{"compound": "tetragonal CuCr2O4", "space_group": "I41/amd, no. 141", "system": "start: HSE06", "method": "DFT (HSE06)", "HSE06 generalized Kohn–Sham gap underlying the G₀W₀ calculation [eV]": 2.12}
{"compound": "rhombohedral ZnMnTi2O6", "space_group": "R3, no. 146", "system": "start: HSE06", "method": "DFT (HSE06)", "HSE06 generalized Kohn–Sham gap underlying the G₀W₀ calculation [eV]": 3.46}
{"compound": "rhombohedral CaCoF6", "space_group": "R-3, no. 148", "system": "start: HSE06", "method": "DFT (HSE06)", "HSE06 generalized Kohn–Sham gap underlying the G₀W₀ calculation [eV]": 3.66}
{"compound": "tetragonal CdNi2O4", "space_group": "I41/amd, no. 141", "system": "start: HSE06", "method": "DFT (HSE06)", "HSE06 generalized Kohn–Sham gap underlying the G₀W₀ calculation [eV]": 1.58}
{"compound": "monoclinic ZrV2O6", "space_group": "Cm, no. 8", "system": "start: HSE06", "method": "DFT (HSE06)", "HSE06 generalized Kohn–Sham gap underlying the G₀W₀ calculation [eV]": 1.91}